Simulation summary

crystal, system, functional, remark, ¹H a_iso [MHz], ¹H HFCC (smallest-magnitude principal component) [MHz], ¹H A-tensor principal value (middle by absolute value) [MHz], ¹H A-tensor principal value (largest by absolute value) [MHz]
amorphous Ga-Zn oxide (Ga:Zn = 5:1), "H atom (neighbours Ga at 1.57 Å (which has 3 O), Ga at 2.08 Å (4 O); nearest O at 2.53 and 2.67 Å) at an O vacancy holding one H (charge 0; as H on metal; the missing O was bonded to 3 Ga; nearest metals Ga at 1.7 Å, Ga at 2.2 Å, Ga at 2.4 Å, Ga at 3.1 Å and Zn at 3.5 Å)", HSE06 on r2SCAN geometries, not checked against measurements; a learned potential made the glass; this form is never the stable one in HSE06, 114, 109, 111, 123
amorphous 1:2:1 indium-gallium-zinc oxide, "H atom (neighbours Zn at 1.78 Å (which has 4 O), Ga at 2.19 Å (5 O); nearest O at 2.11 and 2.59 Å) with the most spin in its sphere at interstitial H (charge 0; as H on metal; nearest metals Zn at 1.8 Å, Ga at 2.2 Å, In at 3.2 Å, In at 3.3 Å and Ga at 3.3 Å)", LAK on r2SCAN geometries, a learned potential made the glass; the structure isn't a minimum in HSE06; this form is never the stable one in HSE06, 975, 972, 976, 978
underdense amorphous InGaZnO4 of density 5.24 g/cm³, "H atom (neighbours Ga at 1.65 Å (which has 4 O), Zn at 1.75 Å (3 O); nearest O at 2.80 and 2.82 Å) at an O vacancy holding one H (charge 0; as H on metal; the missing O was bonded to 1 In, 1 Ga and 1 Zn; nearest metals Ga at 1.7 Å, Zn at 1.9 Å, Zn at 2.9 Å, In at 3.1 Å and In at 3.6 Å)", r2SCAN, not checked against measurements; a learned potential made the glass; it may ionize in a larger cell, 9.2, 8.4, 8.8, 10.4
amorphous 1:1:2 indium-gallium-zinc oxide, "H atom (neighbours Zn at 1.69 Å (which has 3 O), Zn at 1.75 Å (4 O); nearest O at 2.57 and 2.82 Å) at an O vacancy holding one H (charge 0; as H on metal; the missing O was bonded to 1 In and 2 Zn; nearest metals In at 1.6 Å, Zn at 2.2 Å, Zn at 2.4 Å, Zn at 3.1 Å and Ga at 3.4 Å)", r2SCAN, not checked against measurements; a learned potential made the glass; it may ionize in a larger cell; this form is never the stable one in HSE06, 14.3, 13.5, 14.0, 15.4
amorphous Ga-Zn oxide (Ga:Zn = 2:1), "H atom (neighbours Zn at 1.75 Å (which has 3 O), Ga at 1.88 Å (4 O); nearest O at 2.55 and 2.59 Å; H at 1.77 Å) with the most spin in its sphere at an O vacancy holding two H (charge +1; as two H on metals; the missing O was bonded to 2 Ga and 1 Zn; nearest metals Zn at 1.8 Å, Ga at 1.9 Å, Ga at 2.2 Å, Ga at 3.0 Å and Ga at 3.3 Å)", r2SCAN, a learned potential made the glass; the structure isn't a minimum in HSE06; this form is never the stable one in HSE06, 690, 685, 689, 695
amorphous 2:1:1 indium-gallium-zinc oxide, "H atom (neighbours Zn at 1.67 Å (which has 4 O), In at 1.94 Å (4 O); nearest O at 2.53 and 2.73 Å; H at 2.11 Å) at an O vacancy holding two H (charge +1; as two H on metals; the missing O was bonded to 1 In, 1 Ga and 2 Zn; nearest metals In at 1.8 Å, Zn at 2.2 Å, Zn at 2.2 Å, Ga at 2.3 Å and Zn at 3.5 Å)", r2SCAN, a learned potential made the glass; the structure isn't a minimum in HSE06; this form is never the stable one in HSE06, 461, 460, 461, 463
amorphous Ga2O3, "H atom (neighbours Ga at 1.53 Å (which has 3 O); nearest O at 2.71 and 2.72 Å) at an O vacancy holding one H (charge 0; as H on metal; the missing O was bonded to 3 Ga; nearest metals Ga at 1.8 Å, Ga at 2.0 Å, Ga at 2.1 Å, Ga at 3.2 Å and Ga at 3.4 Å)", r2SCAN, not checked against measurements; a learned potential made the glass; this form is never the stable one in HSE06, 70.4, 64.9, 66.0, 80.2